DFT results

We ran r2SCAN with HSE06's shift on amorphous Ge24Sb38Se38 (remark: a learned potential made the glass) and found that its refractive index at a wavelength of 1550 nm is 4.429. We ran r2SCAN+rVV10 on amorphous Sn80Si12Al8 oxide (remark: a learned potential made the glass; this method failed its lab check; its conductivities tend to be low) and found that its Allen–Feldman κ at 600 K is 0.870 W m⁻¹ K⁻¹. We ran r2SCAN+rVV10 on amorphous In20Ge14Se50S16 (remark: a learned potential made the glass) and found that its electronic dielectric constant is 6.98 and its ε(0) is 13.5. We ran r2SCAN+rVV10 on amorphous (SnO2)0.883(Ga2O3)0.073(In2O3)0.045 (remark: a learned potential made the glass; this method failed its lab check; its conductivities tend to be low) and found that its Allen–Feldman κ at 600 K is 0.976 W m⁻¹ K⁻¹. We ran DFT-HSE06 on the Ni_i defect in amorphous Y40O60 (at.%) (remark: this method missed its lab check; a learned potential made the glass) and found that its standard deviation of the vertical +3 → +2 trap level above the valence band edge, taken over sites is 0.35 eV, its standard deviation of the vertical +2 → +1 trap level above the valence band edge, taken over sites is 0.46 eV, its standard deviation of the vertical +1 → +2 trap level above the valence band edge, taken over sites is 0.37 eV and its standard deviation of the vertical 0 → +1 trap level above the valence band edge, taken over sites is 0.21 eV. We ran r2SCAN+rVV10 on amorphous Ba36Al35Hf29 oxide (remark: a learned potential made the glass; this method failed its lab check; its conductivities tend to be low) and found that its Allen–Feldman κ at 100 K is 0.296 W m⁻¹ K⁻¹, its Allen–Feldman κ at 150 K is 0.388 W m⁻¹ K⁻¹, its Allen–Feldman κ at 200 K is 0.456 W m⁻¹ K⁻¹, its Allen–Feldman κ at 250 K is 0.504 W m⁻¹ K⁻¹, its Allen–Feldman κ at 400 K is 0.584 W m⁻¹ K⁻¹ and its Allen–Feldman κ at 500 K is 0.610 W m⁻¹ K⁻¹. When amorphous Al57Si43 oxynitride with 12% N is calculated with DFT-HSE06 (remark: a learned potential made the glass), the theoretical E_gap (incl. tail states) is 4.564 eV. We ran r2SCAN+rVV10 on amorphous Ge39Sb28Te13Se20 (remark: a learned potential made the glass) and found that its density is 5.387 g cm⁻³, its Young's modulus E is 32.944 GPa, its average coordination number is 3.120, its average bond length is 2.631 Å and its formation energy per atom is 0.025 eV/atom.